First-principles data

According to r²SCAN, the thulium tantalum boride TmTaB₄ (#191) has a bulk modulus K of 243 GPa. Experimentally, AgSbSe2 (Fm-3m) has a formation enthalpy of -91 kJ/mol (298 K, EMF). At the r2SCAN+rVV10 level, silver antimony diselenide (#166) shows a formation enthalpy of -0.22 eV per atom. At the r2SCAN+rVV10 level, a (0 1 2)-oriented surface of Sr₂Ga intermetallic (#62) shows a surface energy γ of 0.67 J/m^2. At the r²SCAN level, a (1 0 0)-oriented surface of niobium ruthenium boride Nb₂Ru₆B (#225) shows a surface energy γ of 2.98 J/m^2. According to Boltzmann equation in r2SCAN+rVV10, MgZnSeS (#156) has a Wigner coherence term as a fraction of the total lattice thermal conductivity at 300 K (r2SCAN, Boltzmann transport) of 0.44 %, a lattice thermal conductivity anisotropy ratio κ_max/κ_min at 300 K (BTE, r2SCAN) of 1.39, a smallest principal value of the lattice thermal conductivity tensor at 300 K from the Boltzmann transport equation with r²SCAN of 13.60 W/m·K, a r2SCAN BTE mode-averaged phonon linewidth normalized by frequency at 300 K of 1.02 % and an average κ_lat (r2SCAN+vdW, 300 K) of 17.1 W/m·K. According to r²SCAN, ErFe₂Al intermetallic (#51) has a width of the hyperbolic energy window of 0.00 eV, a CIELAB chroma C*_ab of 0.0, a CIE 1976 lightness (L*) of 78, an a* (CIE 1976 L*a*b*) of 0.00, a yellowness (b*) of 0.0 and a minimum ħω_p over polarizations of 3.01 eV. According to r2SCAN+rVV10, Ge₄SiTe₆ (#9) has a volume per atom of 31.4 Å³/atom. At the r2SCAN+rVV10 level, a (1 1 0)-oriented InGaAsP surface (#24) shows a surface energy γ of 0.83 J/m^2. At the r²SCAN level, the neodymium cobalt silicide NdCoSi₂ (#63) (remark: 4f moments left out) shows a magnetic moment of 0.00 μB/atom. At the rev-vdW-DF2 level, the neodymium nitride Nd₂N (#166) (remark: 4f moments left out; the magnetic order is undecided) shows a magnetic moment of 0.23 μB/atom. At the phonons at Γ and the response to a field (r2SCAN+rVV10) level, AgAlSeS (#9) shows a low-frequency dielectric constant used as input to AMSET of 8.0 and an effective POP energy of 34 meV. According to r2SCAN+rVV10, a (1 1 0)-oriented surface of platinum indium germanide PtInGe (#216) has a work function Φ of 4.64 eV. According to the bands' velocities (r2SCAN, with PBEsol's spin-orbit correction), Zr₁₀In₃Bi₃ intermetallic (#189) has a r2SCAN plasma energy including any spin-orbit correction of 2.24 eV. At the r²SCAN level, SrGd2O4 (Pnma) shows a theoretical energy gap of 3.98 eV. At the r²SCAN level, a (0 1 1)-oriented surface of potassium copper bromide K₂CuBr₃ (#62) shows a surface energy γ of 0.19 J/m^2. According to perturbation theory (r2SCAN), Cu₂SiSe₃ (#9) (temperature: 600, bands: hse06, carriers: holes, doping: 19) has a high-frequency dielectric constant ε_∞ used in the AMSET calculation of 10.2.